| formula | symmetry | system | functional | strain energy E_s [meV per atom] | mean in-plane stress σ_∥ (positive = tensile) [GPa] |
|---|---|---|---|---|---|
| indium gallium zinc oxide (InGaZnO4) | R3m | +0.5% biaxial strain in the (10-10) plane | DFT-r2SCAN | 0.409 | 1.219 |